According to HSE06 on r2SCAN geometries, Se-substituted AlAs (F-43m, 1.56% Se occupancy on the As site, 3.4×10²⁰ cm⁻³) (periodic array of neutral dopants, at the undoped r2SCAN lattice, no spin-orbit coupling) (remark: not checked against measurements) has a dopant-induced shift of the lowest CBM sublevel of -0.100 eV, an unfolding weight of the lowest-energy CBM sublevel of 32 %, an energy of the second-lowest split conduction-band-edge level in the doped crystal relative to the undoped edge of -0.016 eV and a Bloch spectral weight of the next-to-lowest level of the split CB edge of 67 %.

At the r2SCAN on r2SCAN+rVV10 geometries level, Se-site-doped 2H-WSe2 (P63/mmc) with an atomic ratio Br/(Se + Br) of 2.08% (6.7×10²⁰ cm⁻³) (bulk layered crystal, periodic array of neutral dopants, at the undoped r2SCAN+rVV10 lattice, no spin-orbit coupling) (remark: not checked against measurements) shows a dopant-induced shift of the lowest CBM sublevel of -0.141 eV, an unfolding weight of the lowest-energy CBM sublevel of 45 %, an energy of the second-lowest split conduction-band-edge level in the doped crystal relative to the undoped edge of -0.025 eV, a Bloch spectral weight of the next-to-lowest level of the split CB edge of 41 %, a doping-induced shift of the third-lowest sublevel of the split conduction band edge of 0.046 eV and a spectral weight of the third-lowest level into which the conduction band edge splits of 9 %.

At the DFT (r2SCAN) level, In-substituted CdTe (F-43m, 1.56% In occupancy on the Cd site, 2.3×10²⁰ cm⁻³) (periodic array of neutral dopants, at the undoped r2SCAN+rVV10 lattice, no spin-orbit coupling) (remark: not checked against measurements) shows a dopant-induced shift of the lowest CBM sublevel of -0.079 eV, an unfolding weight of the lowest-energy CBM sublevel of 92 %, an energy of the second-lowest split conduction-band-edge level in the doped crystal relative to the undoped edge of 0.502 eV and a Bloch spectral weight of the next-to-lowest level of the split CB edge of 8 %.

According to DFT (r2SCAN), AlN (space group P63mc) with 1.39% O occupancy of the N sites (6.7×10²⁰ O atoms per cm³) (periodic array of neutral dopants, at the undoped r2SCAN lattice, no spin-orbit coupling) (remark: not checked against measurements) has a dopant-induced shift of the lowest CBM sublevel of -0.171 eV, an unfolding weight of the lowest-energy CBM sublevel of 90 %, an energy of the second-lowest split conduction-band-edge level in the doped crystal relative to the undoped edge of 0.511 eV and a Bloch spectral weight of the next-to-lowest level of the split CB edge of 7 %.